Simulation summary

| Compound | Symmetry | Case | Theory | Remark | Energy of formation [eV] |
|---|---|---|---|---|---|
| Sn₂Ge₃Si₇ | Pm | neutral vacancy on the Ge sublattice (V_Ge) (site 3 of 3), vs. pure elements, 24 atoms/cell | r2SCAN | doubtful | 2.5 |